Calculated properties

monoclinic gallium sesquioxide, Al_Ga, tetrahedral Ga site, neutral, 1e20 defects/cm³ / r2SCAN + T-matrix and Boltzmann transport (remark: this method missed its lab check) / mean defect-induced phonon scattering rate at 1.5 THz: 0.21 ns⁻¹ / mean defect-induced phonon scattering rate at 2 THz: 0.82 ns⁻¹ / mean defect-induced phonon scattering rate at 3 THz: 4.0 ns⁻¹ / mean defect-induced phonon scattering rate at 4 THz: 18 ns⁻¹ / mean defect-induced phonon scattering rate at 6 THz: 49 ns⁻¹
3C-SiC (space group F-43m), interstitial As, charge +1, 2 unpaired electrons, no free-carrier scattering, 1e20 defects/cm³ / r2SCAN + T-matrix and Boltzmann transport (remark: this method missed its lab check on dopants that give free carriers; the defect's scattering is probably a little low; leaves out scattering by the defect's spin or reorientation) / mean defect-induced phonon scattering rate at 2 THz: 1.6 ns⁻¹ / mean defect-induced phonon scattering rate at 3 THz: 13 ns⁻¹ / mean defect-induced phonon scattering rate at 4 THz: 120 ns⁻¹ / mean defect-induced phonon scattering rate at 6 THz: 410 ns⁻¹ / mean defect-induced phonon scattering rate at 8 THz: 230 ns⁻¹ / mean defect-induced phonon scattering rate at 12 THz: 150 ns⁻¹
2H-aluminium nitride, S_N, charge +1, no free-carrier scattering, 1e20 defects/cm³ / PBEsol (partly with r2SCAN force constants) + T-matrix and Boltzmann transport (remark: the same calculation in r2SCAN missed its lab check on dopants that give free carriers; the defect's scattering is probably a little low) / mean defect-induced phonon scattering rate at 2 THz: 0.27 ns⁻¹ / mean defect-induced phonon scattering rate at 3 THz: 2.2 ns⁻¹ / mean defect-induced phonon scattering rate at 4 THz: 19 ns⁻¹ / mean defect-induced phonon scattering rate at 6 THz: 140 ns⁻¹ / mean defect-induced phonon scattering rate at 8 THz: 99 ns⁻¹ / mean defect-induced phonon scattering rate at 12 THz: 75 ns⁻¹
wurtzite zinc monoxide (space group P6_3mc), N_O, charge -1, no free-carrier scattering, 1e20 defects/cm³ / PBEsol (partly with r2SCAN force constants) + T-matrix and Boltzmann transport (remark: the same calculation in r2SCAN missed its lab check on dopants that give free carriers; the defect's scattering is probably a little low) / mean defect-induced phonon scattering rate at 1.5 THz: 0.26 ns⁻¹ / mean defect-induced phonon scattering rate at 2 THz: 0.74 ns⁻¹ / mean defect-induced phonon scattering rate at 3 THz: 9.5 ns⁻¹ / mean defect-induced phonon scattering rate at 4 THz: 7.1 ns⁻¹
BN (space group F-43m), H on N's site, charge -2, H relaxed off the site, like an interstitial beside a vacancy, no free-carrier scattering, 1e20 defects/cm³ / r2SCAN + T-matrix and Boltzmann transport (remark: this method missed its lab check on dopants that give free carriers; the defect's scattering is probably a little low) / mean defect-induced phonon scattering rate at 3 THz: 0.47 ns⁻¹ / mean defect-induced phonon scattering rate at 4 THz: 1.6 ns⁻¹ / mean defect-induced phonon scattering rate at 6 THz: 8.7 ns⁻¹ / mean defect-induced phonon scattering rate at 8 THz: 30 ns⁻¹ / mean defect-induced phonon scattering rate at 12 THz: 140 ns⁻¹ / mean defect-induced phonon scattering rate at 16 THz: 160 ns⁻¹